{"compound": "KLaCrOsO6", "space_group": "F-43m", "method": "DFT-r2SCAN", "V/N [Å³ per atom]": 12.0}